A vacancy–In defect pair (VO–InHf) in monoclinic HfO₂ (space group P2₁/c) (charge 0, spin 1/2, on the O site with 3 Hf at a mean 2.08 Å, about C1 symmetry, nucleus: Hf with 6 O at 2.03 to 2.16 Å, 3.86 Å from the atom with the most spin) was studied in PBEsol on HSE06 geometries (remark: this charge is never the stable one; the isotropic part lacks core polarization), where its A_iso(¹⁷⁷Hf) equals 63.9 MHz and its dipolar ¹⁷⁷Hf hyperfine coupling constant T (A∥ = a_iso + 2T) equals 5.99 MHz.
A Si antisite on the Hf site (SiHf) in hafnon (HfSiO₄) (charge +1, spin 1/2, about C1 symmetry, nucleus: Hf with 8 O at 2.06 to 2.52 Å, 2.15 Å from the atom with the most spin) was studied in PBEsol on HSE06 geometries (remark: a lower, rearranged state exists; the isotropic part lacks core polarization), where its A_iso(¹⁷⁷Hf) equals -10.7 MHz and its dipolar ¹⁷⁷Hf hyperfine coupling constant T (A∥ = a_iso + 2T) equals 0.05 MHz.
Within DD-PBE0 on HSE06 geometries, a vacancy–Al defect pair (VO–AlHf) in HfZrO₄ (space group Pc) (polar orthorhombic phase, Hf and Zr in alternate (001) planes, charge +2, spin 1/2, on the O site with 2 Hf and 2 Zr at a mean 2.19 Å, about C1 symmetry, nucleus: Hf with 7 O at 2.05 to 2.29 Å, 3.75 Å from the atom with the most spin) (remark: the isotropic part lacks core polarization) is found to have an A_iso(¹⁷⁷Hf) of -6.12 MHz and a dipolar ¹⁷⁷Hf hyperfine coupling constant T (A∥ = a_iso + 2T) of 0.27 MHz.